With PET-MAD-S 1.6 (machine-learned potential), we obtain for tetragonal ScMo5 (#123) (remark: without LO-TO splitting) a highest optical phonon frequency at Γ of 255 cm^-1. With GGA-PBEsol, we obtain for tetragonal InAlAsSb (#115) (remark: without LO-TO splitting) a highest optical phonon frequency at Γ of 336 cm^-1. With r2SCAN meta-GGA, we obtain for cubic perovskite CsMgCl3 (remark: without LO-TO splitting) a highest optical phonon frequency at Γ of 232 cm^-1. With PET-OMat-S (machine-learned potential), we obtain for MoW5 (C2/m) (remark: without LO-TO splitting) a highest optical phonon frequency at Γ of 245 cm^-1. Calculations on LuGaSe2 (R-3m) with GGA-PBEsol (remark: without LO-TO splitting) yield a highest optical phonon frequency at Γ of 169 cm^-1. Calculations on CuSnPTe (R3m) with PET-MAD-S 1.6 (machine-learned potential) (remark: without LO-TO splitting) yield a highest optical phonon frequency at Γ of 336 cm^-1. With SevenNet-l3i5 (machine-learned potential), we obtain for orthorhombic ordered Mg0.75Hg0.25O (#65) (remark: without LO-TO splitting) a highest optical phonon frequency at Γ of 557 cm^-1. With HSEsol, we obtain for monoclinic ordered Sr0.5Ca0.5Se2 (#13) (remark: without LO-TO splitting) a highest optical phonon frequency at Γ of 262 cm^-1. Calculations on ScHBrI (P63mc) with HSE06+D3 (remark: without LO-TO splitting) yield a highest optical phonon frequency at Γ of 942 cm^-1. Calculations on tetragonal Zr2Ti2PbAs (#107) with MACE-MPA-0 (machine-learned potential) (remark: without LO-TO splitting) yield a highest optical phonon frequency at Γ of 266 cm^-1. With GGA-PBEsol, we obtain for MgZr2Ta (Cmmm) (remark: without LO-TO splitting) a highest optical phonon frequency at Γ of 224 cm^-1. With MACE-MPA-0 (machine-learned potential), we obtain for orthorhombic FeCuB2 (#44) (remark: without LO-TO splitting) a highest optical phonon frequency at Γ of 802 cm^-1. Calculations on tetragonal SrAuCuSi2 (#119) (under uniaxial strain of +1.6% in the [001] direction, other dimensions fixed) with GGA-PBEsol (remark: without LO-TO splitting) yield a highest optical phonon frequency at Γ of 350 cm^-1. Calculations on tetragonal K2TlTaSe4 (#121) ((001) plane strained biaxially by -1.2%) with GGA-PBEsol (remark: without LO-TO splitting) yield a highest optical phonon frequency at Γ of 270 cm^-1. Calculations on tetragonal Lu3O4Br (#123) with GGA-PBEsol (remark: without LO-TO splitting) yield a highest optical phonon frequency at Γ of 567 cm^-1. With r2SCAN meta-GGA, we obtain for hexagonal BaAu3Ga2 (#191) (in the BaPd3Ga2 lattice) (remark: without LO-TO splitting) a highest optical phonon frequency at Γ of 220 cm^-1. With GGA-PBEsol, we obtain for orthorhombic PtNiGeSi (#25) (pressure: 7.5 GPa) (remark: without LO-TO splitting) a highest optical phonon frequency at Γ of 408 cm^-1. With DFT-LDA, we obtain for TiIr (P4/mmm) (remark: without LO-TO splitting) a highest optical phonon frequency at Γ of 205 cm^-1. With EAM (force field), we obtain for Pt5Pd (Cmmm) (+3% shear strain between [001] and [100]) (remark: without LO-TO splitting) a highest optical phonon frequency at Γ of 183 cm^-1. With PET-OMat-S+D3(BJ) (machine-learned potential), we obtain for trigonal ZrSiC2 (#156) (pressure: 5 GPa) (remark: without LO-TO splitting) a highest optical phonon frequency at Γ of 809 cm^-1. Calculations on MgPb2SnS4 (C2/m) (at 3 GPa) with GGA-PBEsol (remark: without LO-TO splitting) yield a highest optical phonon frequency at Γ of 256 cm^-1. Calculations on orthorhombic LaYOs2Ge2Si4 (#38) with HSE06 hybrid DFT (remark: without LO-TO splitting) yield a highest optical phonon frequency at Γ of 465 cm^-1. Calculations on orthorhombic Cd3Hg3SeTe5 (#25) with r2SCAN meta-GGA (remark: without LO-TO splitting) yield a highest optical phonon frequency at Γ of 163 cm^-1. Calculations on tetragonal NbSiP (#129) ([001]–[110] shear strain: +1.5%) with HSE06 hybrid DFT (remark: without LO-TO splitting) yield a highest optical phonon frequency at Γ of 475 cm^-1. Calculations on orthorhombic Ga2AlBi3 (#25) with r2SCAN meta-GGA (remark: without LO-TO splitting) yield a highest optical phonon frequency at Γ of 291 cm^-1. With GGA-PBEsol, we obtain for monoclinic KRbLaYTe4 (#10) (remark: without LO-TO splitting) a highest optical phonon frequency at Γ of 163 cm^-1. With r2SCAN meta-GGA, we obtain for rhombohedral PbHg3ZnTe5 (#160) (remark: without LO-TO splitting) a highest optical phonon frequency at Γ of 168 cm^-1. Calculations on monoclinic ordered Sn0.375Ge0.625 (#8) ((001) plane strained biaxially by +1%) with MACE-MPA-0 (machine-learned potential) (remark: without LO-TO splitting) yield a highest optical phonon frequency at Γ of 222 cm^-1. Calculations on tetragonal Bi2O2Te (#139) with GGA-PBEsol (remark: without LO-TO splitting) yield a highest optical phonon frequency at Γ of 394 cm^-1. Calculations on monoclinic Ta2VCo2Cu (#12) with r2SCAN meta-GGA (remark: without LO-TO splitting) yield a highest optical phonon frequency at Γ of 367 cm^-1. With r2SCAN meta-GGA, we obtain for matlockite-type PbFBr (remark: without LO-TO splitting) a highest optical phonon frequency at Γ of 272 cm^-1. With r2SCAN meta-GGA, we obtain for rhombohedral Al5N2PAs2 (#160) (remark: without LO-TO splitting) a highest optical phonon frequency at Γ of 724 cm^-1.